Calculated properties

Crystal; Symmetry; Case; Theory; Remark; Result
trigonal Be₂Cd₂Se₃Te; #156; -; PBE+D3(BJ); -; mean electron mass 0.14 electron masses
rhombohedral InSbSe₃; #160; under biaxial strain of -1.5% in the (0001) plane; MACE-MPA-0+D3(BJ) (machine-learned potential); without LO-TO splitting; top optical phonon 223 cm⁻¹
orthorhombic InCuOTe; #25; at a pressure of 2 GPa; PBEsol; -; volume 20 Å³ per atom
MgFeClBr₃; -; two-dimensional crystal, uniaxially strained in-plane by +2%, normal to a shortest lattice vector; PBEsol; -; "density of states within about 0.2 eV of the Fermi level 0.658 states/eV per atom; spin polarisation near the Fermi level -100 %; largest spin moment on one atom 3.459 μB; energy relative to the unstrained cell 1.548 meV/atom; uniaxial stress, positive in tension 0.685 N/m"